Within Eliashberg theory (on r²SCAN's linear response, with PBEsol's spin-orbit correction), monoclinic titanium tritelluride (P21/m) is found to have an electronic heat capacity coefficient calculated with r2SCAN, after any correction for spin-orbit interaction of 5.47 mJ/(mol K²), a Tc (anisotropic Eliashberg, r2SCAN, any SOC correction included) of 2.3 K, an electron-phonon coupling constant of 0.63, an isotropic Eliashberg Tc of 1.7 K, a clean-limit λL (r2SCAN, SOC-corrected where applicable) of 83 nm and a ξ0 (clean limit) of 268 nm.
Within Boltzmann equation in r²SCAN+U, rhombohedral CrAlO3 (R3c) (temperature: 300) (remark: without scattering by spins) is found to have an orientation-averaged phonon thermal conductivity at T = 300 K from r²SCAN+U Boltzmann transport calculations of 33.10 W m⁻¹ K⁻¹, a r2SCAN+U phonon thermal conductivity at 300 K in the direction of poorest heat conduction of 31.9 W m⁻¹ K⁻¹ and a ratio of κph along the most conductive direction to that along the least conductive (300 K, Boltzmann equation, r²SCAN+U) of 1.12.
Within r2SCAN meta-GGA, trigonal AlBeAsTe (P3m1) (temperature: 300) is found to have a κL along the highest-κ direction at 300 K (r2SCAN, BTE) of 55.91 W m⁻¹ K⁻¹, a Tr(κL)/3 of the isotopically pure material at 300 K (BTE, r2SCAN functional) of 56.86 W m⁻¹ K⁻¹, a four-phonon (4ph) share of scattering among the phonons responsible for heat transport at 300 K from the Peierls–Boltzmann equation in r2SCAN of 10.8 %, a phonon MFP at 50% of cumulative κL at 300 K from the Boltzmann transport equation with r2SCAN of 178.6 nm, a κph,a (300 K, r2SCAN BTE) of 55.91 W m⁻¹ K⁻¹ and a lattice contribution to the thermal conductivity along b at 300 K (Boltzmann transport, r2SCAN meta-GGA) of 55.91 W m⁻¹ K⁻¹.
cubic BeIr2Ti (Fm-3m) was studied in GGA-PBEsol, where its ΔHf equals -0.80 eV atom⁻¹.